Simulation summary

MgO (space group Fm-3m), Ga on Mg's site next to interstitial H, charge 0, C3v symmetry by HSE06 at r2SCAN's lattice => bond length r(H–Ga) in the defect centre 1.461 Å